r2SCAN+rVV10 predicts that a film of Ba2Nb5O9(001) on DyH2(111) has an interfacial work of separation of 1.35 J/m2, a shortest interfacial contact distance of 1.94 Å and a work function difference (Ba2Nb5O9 minus DyH2) of 0.09 eV.

r2SCAN+rVV10 gives a film of TiAlN2(001) [rock salt (100)] on YB6(111) an interfacial work of separation of 1.88 J/m2, a shortest interfacial contact distance of 1.57 Å and a work function difference (TiAlN2 minus YB6) of -2.57 eV.

r2SCAN+rVV10 predicts that Ni(111) on MgSiN2(100) (β-NaFeO2 structure) (remark: this method failed its lab check) has an interfacial work of separation of 2.32 J/m2, a work of adhesion (limited to the metal's work of cohesion) of 2.32 J/m2 and an angle of contact of 93 degrees.

r2SCAN+rVV10 gives a film of Ba2ZrS4(001) on MgGeN2(100) an interfacial work of separation of 1.41 J/m2, a shortest interfacial contact distance of 2.37 Å and an interfacial dipole shift of -1.48 eV.